Simulation summary

Al(CH3)2/CoAl(110) adsorption system (Al/Co-terminated, 14.3 Al/nm² preadsorbed), simulation cell of 0.91 nm² in the surface plane by rev-vdW-DF2 (remark: an adsorbed state may be short-lived) → shortest Al_ads–Al_surf distance 2.75 Å, Al–C bond length in the adsorbate 1.98 Å, C–H bond length in the adsorbate 1.10 Å